Simulation summary

CO4Si (Cmmm, No. 65)
functional: SCAN
remark: doubtful: it includes the strain energy of another functional's geometry
energy of formation: -1.06 eV per atom

ordered Al0.5Ga1.5NSb (Cm, No. 8)
functional: r2SCAN+rVV10
remark: doubtful: it includes the strain energy of another functional's geometry
energy of formation: -0.12 eV per atom

ordered ReS1.5Se0.5 (P3m1, No. 156)
functional: LDA
energy of formation: -0.38 eV per atom

O6Pb2SnTi (P4mm, No. 99)
functional: rVV10
energy of formation: -2.02 eV per atom